Crystal; Symmetry; Functional; Bulk elastic modulus [GPa]
ZrScPb2; Pmmm; PET-OMat-S (machine-learned potential); 65